transition-state theory on rev-vdW-DF2//r²SCAN+rVV10 gives the reaction O-H* + Si2H6 → O-SiH2(SiH3)* + H2 (first ligand exchange) on α-cristobalite SiO2(101) slab with 4.9 single Si–OH groups per square nanometer of surface (lateral cell size 1.63 nm²) (remark: r2SCAN+rVV10 missed its lab check on barriers) a decadic logarithm of the rate of passage over the barrier (s⁻¹ per empty site) starting from gas at 1 Torr and 100 °C of -15.6, a decadic logarithm of the rate of passage over the barrier (s⁻¹ per empty site) starting from gas at 1 Torr and 200 °C of -12.0, a decadic logarithm of the rate of passage over the barrier (s⁻¹ per empty site) starting from gas at 1 Torr and 300 °C of -9.6, a decadic logarithm of the rate of passage over the barrier (s⁻¹ per empty site) starting from gas at 1 Torr and 400 °C of -8.0, a log_10 k(100 °C) for barrier crossing by the adsorbed reactant (k in s⁻¹) of -9.2 and a log_10 k(200 °C) for barrier crossing by the adsorbed reactant (k in s⁻¹) of -4.8.
DFT (PBEsol) gives monoclinic CoSb2 (P21/c) (r2SCAN structure, axes b < a < c) an average carrier speed at the Fermi level of 3.00 ×10⁵ m/s.
rev-vdW-DF2 gives ZnP4 (P41212) a volume per atom of 18.4 Å3/atom.
rev-vdW-DF2 gives AlMe2Cl adsorbed on bare WC(0001), ending in W (coverage 1.14 per nm², reacted: split into AlC2H6 (on W) and Cl (on W), 1 Al-Cl bond opened) (remark: the same calculation in r2SCAN+rVV10 missed its lab check; counts from the monomer, though the vapour can be largely dimers; other products may be lower) an adsorption energy of the reacted state relative to the gas-phase molecule (negative if exothermic) of -2.65 eV.
harmonic transition-state theory on optB88-vdW//rev-vdW-DF2 predicts that the surface reaction SiH3SiH2SiH2* → SiH3SiH2* + SiH2* on the Si termination of TiSi(210) indexed with b < c < a (remark: the same calculation in rev-vdW-DF2 missed its lab check on barriers) has a log10 of the reverse rate coefficient in s⁻¹ per surface site at 300 °C, for unit coverages of the reacting species of 5.7.
HSE06 (relaxed in HSE06) predicts that interstitial O in amorphous In2O3 (at a site where it rests at charge 0 as a peroxide ion, with O bonded to In at 2.21 Å, In at 2.45 Å, In at 2.57 Å, and O bonded to In at 2.18 Å, In at 2.23 Å) (remark: a learned potential made the glass; not checked against measurements, and a related check on crystals missed; one site in one model; the glass itself moved as HSE06 relaxed it) has a (0/2-) defect level above the top of the valence band of 1.63 eV.
r²SCAN+rVV10 gives an unsupported (011) nanosheet comprising 10 cationic layers of orthorhombic Pca21-HfO2 (polar c axis, bare surfaces) (remark: not checked against measurements; it may have no barrier to the lower form; only metastable) an E_vac(P+ face) − E_vac(P− face) of -2.92 eV.
B2GP-PLYP-D3(BJ)//ωB97X-D3(BJ) predicts that H atom elimination from SiH2(CO) upon gas-phase electron capture to leave the SiH(CO)⁻ anion (remark: not checked against measurements) has a thermochemical onset at 0 K of 1.43 eV.
ωB97M-V/SMD//B3LYP-D4 with no outer waters predicts that the aqueous conversion of [Zr(C6H5O7)(OH)(H2O)4] (square antiprismatic, singlet, ligand bound by 1 alcohol O and 2 carboxyl O, protonated at carboxyl O) to [Zr(C6H5O7)(OH)(H2O)3] (capped octahedral, singlet, ligand bound by 1 alcohol O and 2 carboxyl O, protonated at carboxyl O) (balanced by liquid water; ligand, in any protonation state: citrate) (remark: not checked against measurements) has a standard Gibbs energy difference (products − reactants) at 25 °C of -1.0 kJ mol⁻¹.
PBEsol on HSE06 geometries gives substitutional nitrogen on the oxygen site (N_O) in rutile SnO2 (#136) (charge +2, spin 1/2, about C1 symmetry, nucleus: Sn with 6 O at 1.99 to 2.29 Å, 3.3 Å from the atom with the most spin) (remark: this charge is never the stable one; the isotropic part lacks core polarization) a Fermi contact term of the ¹¹⁹Sn hyperfine interaction of -142 MHz and an anisotropic ¹¹⁹Sn hyperfine coupling constant b (A∥ = a + 2b) of -12.7 MHz.
ωB97M-V//PBE0-D3(BJ) predicts that the gas-phase reaction AsH2(SH) → AsH + H2S (remark: not checked against measurements; the products need a change of spin) has a ΔH‡ (298 K), one step of 196.8 kJ mol⁻¹, a single-step Gibbs free energy barrier at 298 K and 1 bar of 195 kJ mol⁻¹, a single-step Gibbs free energy barrier at 500 K and 1 bar of 194 kJ mol⁻¹ and a single-step Gibbs free energy barrier at 700 K and 1 bar of 193 kJ mol⁻¹.
r²SCAN molecular dynamics gives one impact of a neutral 35 eV Ar atom on p(2×2)-reconstructed clean Si(100) with buckled dimers (arriving at 90° to the surface plane, directed at a point 0.1 Å from the highest silicon atom, line of approach 0.10 Å from top Si and 1.82 Å from Si 1.4 Å down from the top, target at 0 K, depths beneath the host's outermost atom, negative toward the vacuum) (remark: one trajectory, not a mean) a projectile nearest-neighbour distance after 1 fs of 3.78 Å, a projectile nearest-neighbour distance after 6 fs of 3.13 Å, a projectile nearest-neighbour distance after 11 fs of 2.49 Å, a projectile nearest-neighbour distance after 16.2 fs of 1.87 Å, a projectile nearest-neighbour distance after 22 fs of 1.44 Å and a projectile nearest-neighbour distance after 42 fs of 2.81 Å.
DFT (PBEsol) predicts that the band of the Hf-Cl stretch of Cl bonded to Hf (2 modes per cell) at the reacting site after the step HfCl4 → HfCl3* + Cl* on p(2×2) buckled-dimer reconstruction of clean Ge(100) (A_cell = 1.3 nm²) (remark: the product may have lower forms) has an average length of the bonds undergoing the stretching vibration of 2.292 Å.
transition-state theory on r²SCAN+rVV10 predicts that the reaction [CH3O3S]* + HfCp(NMe2)3 → NMe2* + [CH3O3S]Hf(C5H5)(NMe2)2* (HfCp(NMe2)3 = (cyclopentadienyl)tris(dimethylamido)hafnium) at a full inhibitor layer of methanesulfonic acid (bound by MeSO3H → CH3SO3* + ½ H2; 5.4 per nm²), less one molecule per cell, on clean Cu(111) (10 Pa gas pressure, 1.48 nm² cell) (remark: not checked against measurements; an unconfirmed saddle; the reference layer relaxed to a lower form; with estimated vibrations) has a log10(A / s⁻¹) for the reaction from the adsorbed state at 250 °C of 12.7 and a log10 of the rate constant from the adsorbed state in s⁻¹ at 250 °C of -0.3.
DFT (r2SCAN) predicts that an O atom (bonded to 2 In, 1 Ga and 1 Zn; to 2 In and 1 Ga without the defect; 3.46 Å from the defect) at an O vacancy (charge 0; the missing O was bonded to 1 In and 3 Zn; nearest metals In at 1.6 Å, Zn at 1.8 Å, Zn at 2.3 Å, Zn at 2.4 Å and Ga at 3.6 Å) in amorphous In-Ga-Zn-O (In:Ga:Zn = 1:1:2) (remark: not checked against measurements; a learned potential made the glass; with the core hole its sign may differ) has an O 1s BE shift (initial state only) vs. mean O BE of the defect-free film of 0.03 eV and an initial-state contribution to the O 1s binding energy shift, referenced to the same atom with no defect present of 0.11 eV.
r²SCAN + T-matrix and Boltzmann transport predicts that an oxygen interstitial (O_i) in 4H-SiC (4H structure, charge-neutral defects, mean over crystallographic directions) (remark: this method missed its lab check; rough, as an atom is too loosely held to be harmonic; its structure depends on the supercell's size) has a critical defect concentration for a 10% drop in κL at room temperature of 1.2e+19 cm^-3 and a critical defect concentration for a 50% drop in κL at room temperature of 2.2e+20 cm^-3.
optB88-vdW//r²SCAN+rVV10 predicts that the reaction [C2F3O2]* + Hf(NMe2)4 → NMe2* + [C2F3O2]Hf(NMe2)3* (Hf(NMe2)4 = tetrakis(dimethylamido)hafnium) at a full inhibitor layer of CF3COOH (bound by CF3COOH → C2O2F3* + ½ H2; 6.3 per nm²) on clean Ru(0001) (slab cell with a surface area of 1.57 nm²) (remark: not checked against measurements; from a constrained structure, not a true saddle; its electronic state is in doubt) has an apparent activation energy relative to the separated reactants of 5.25 eV.
harmonic transition-state theory on optB88-vdW//rev-vdW-DF2 predicts that the reaction Mo((CH3)3CN)2Cl2* + Zn(C2H5)2* → Mo((CH3)3CN)2Cl* + Zn(C2H5)2Cl* on Mo(110) (remark: the same calculation in rev-vdW-DF2 missed its lab check on barriers; close to its periodic image, so may depend on the cell's size; the barrier may be far too high, as the path may not begin at the reactant's lowest pose; only an estimate, as no saddle converged; a reactant or product has no intact minimum) has a base-10 logarithm of the per-site forward rate constant in s⁻¹ at 200 °C and unit coverages of -2.0, a base-10 logarithm of the per-site forward rate constant in s⁻¹ at 300 °C and unit coverages of 0.2 and a base-10 logarithm of the per-site forward rate constant in s⁻¹ at 400 °C and unit coverages of 1.8.
B2GP-PLYP-D3(BJ)//ωB97X-D3(BJ) predicts that gaseous IrBr⁺ (quartet, cation of: iridium monobromide) (remark: the doublet is spin-contaminated, so the true gap may differ much) has a relative electronic energy of the doublet state (quartet = 0) of 0.54 eV.
r²SCAN + a Boltzmann size-effect model predicts that YAu2Si2 (I4/mmm) ((100) top surface, current along [010], single crystal with fully diffuse surfaces) (remark: not checked against measurements; its bulk resistivity comes from a calculation that missed its lab check) has a film resistivity ρ at t = 5 nm, T = 295 K of 38.1 μΩ cm, a film resistivity ρ at t = 10 nm, T = 295 K of 28.4 μΩ cm and a film resistivity ρ at t = 20 nm, T = 295 K of 23.3 μΩ cm.
rev-vdW-DF2 predicts that *SiH4 → *SiH3 + *H on Mo5Si3(110) (Si-terminated) (remark: this method missed its lab check; it probably has a faster way to split; only an estimate, as no saddle converged) has an activation barrier relative to the adsorbed reactant of 0.20 eV and an apparent activation barrier, referenced to the gas-phase reactant of -0.92 eV.
DFT (LDA) predicts that 2L ZrSe2 with antiparallel AbC-AcB stacking order (bottom-up stacking notation, uppercase anions, clamped-ion calculation in an external out-of-plane field D/ε0 (up is positive), top-minus-bottom vacuum potential difference with the external ramp removed) (remark: not checked against measurements; rough where the gap nearly closes) has a ΔV at D/ε0 = 2 V/nm of 2241.4 mV.
DFT (r2SCAN) gives an O vacancy holding one H in amorphous Ga-Zn oxide (Ga:Zn = 1:1) (charge 0, with H bonded to Zn at 1.58 Å, Ga at 1.79 Å, and 2.34 Å from the nearest O) (remark: a learned potential made the glass) a net Bader charge of H of -0.44 e.
rev-vdW-DF2 predicts that NbCl5 on Ir(111) bearing a (2×2) quarter layer of O at fcc sites (coverage 0.98 per nm², reacted: split into NbCl4 (on Ir and O) and Cl (on Ir), 1 Nb-Cl bond opened) (remark: not checked against measurements; other products may be lower) has an adsorption energy of the reacted state relative to the gas-phase molecule (negative if exothermic) of -2.98 eV.
B2GP-PLYP-D3(BJ)//ωB97X-D3(BJ) gives the gas-phase dissociative ionization e⁻ + ZnH(OMe) → Zn(OMe)⁺ + H + 2 e⁻ (remark: not checked against measurements) a thermochemical onset at 0 K of 11.71 eV.
LAK on r²SCAN geometries gives an In atom (bonded to 5 O; 2.41 Å from the defect) at an O vacancy (charge +2; the missing O was bonded to 1 In, 1 Ga and 2 Zn; nearest metals Ga at 1.9 Å, In at 2.4 Å, Zn at 2.4 Å, Zn at 2.9 Å and Zn at 3.0 Å) in amorphous In-Ga-Zn-O (In:Ga:Zn = 3:1:2) (remark: such values missed their lab check, which had only other elements; a learned potential made the glass; includes a lasting rearrangement of the glass) a quadrupole coupling constant C_Q of ¹¹⁵In of -277 MHz.
r²SCAN+rVV10 gives the reaction SiH3Cl(g) → SiH2Cl* + H* (dissociative adsorption) at the two atoms of one dimer (bare Ge and bare Ge) on otherwise H-passivated Si(001)-2×1 surface (lateral cell area of 2.36 nm²) a d(Si–Ge) at the TS (bond formed) of 2.63 Å, a d(H–Ge) at the TS (bond formed) of 1.66 Å, a R(Si-H) in the transition-state geometry, bond broken of 1.76 Å and a lower bound on the imaginary mode frequency at the first-order saddle point of 133 cm-1.
vdW-DF2 predicts that 3-hexyne adsorbed on W(110), with half a layer of O in threefold hollows (2×1) (adsorbed as the whole molecule, 0.88 per square nanometre) (remark: not checked against measurements; a bond of the surface opens) has an adsorption energy (negative if bound) of -2.06 eV.
DFT (r2SCAN) gives a freestanding 1.07 nm (001) film of TiSi2 (#70) (slab of 5 atomic planes plus an ordered array of 5.1 nitrogen adatoms per nm² on the upper face, indexed with a shortest and c longest) a DOS at EF per conductor atom of 0.427 states/(eV atom).
ωB97X-D3(BJ) predicts that the reactant complex of the gas-phase ligand exchange Ir(EtCp)(cod) + Al(CH3)3 → Ir(CH3)(cod) + Al(EtCp)(CH3)2 (singlet; cod: 1,5-cyclooctadiene) has a d(Al–C) for the bond formed by the reaction of 4.81 Å and an Al–C Mayer BO (bond made in the reaction) of 0.00.
PBEsol on HSE06 geometries predicts that the hydrogen-hydrogen pair (H_i–H_i) in 2H-AlN (charge -1, spin 1/2, about C3v symmetry, nucleus: Al with 4 N at 1.87 to 1.90 Å, 3.67 Å from the atom with the most spin, mean of 3 alike) (remark: this charge is never the stable one; the isotropic part lacks core polarization) has an isotropic hyperfine parameter a for ²⁷Al of 4.91 MHz and a ²⁷Al anisotropic hyperfine constant b (A∥ = a + 2b) of 0.43 MHz.
hybrid DFT (HSE06) predicts that diffusion of interstitial carbon in hexagonal La2O3 (path: the lowest for long-range travel within one plane, charge -2) (remark: not checked against measurements) has an activation energy for migration of 1.97 eV.